R-3m RbLaS2(10-14) on Cm B4C(010) | r2SCAN+rVV10 with HSE06 band edges | valence band offset ΔEv (positive if lower in B4C): -0.676 eV | conduction band offset ΔEc (positive if lower in B4C): -1.03 eV
orthorhombic Ta3N5(001) with a tetragonal PrOCl(001) overlayer | r2SCAN+rVV10 with HSE06 band edges (remark: 4f levels left out) | valence band offset ΔEv (positive if lower in Ta3N5): -3.16 eV | conduction band offset ΔEc (positive if lower in Ta3N5): 0.498 eV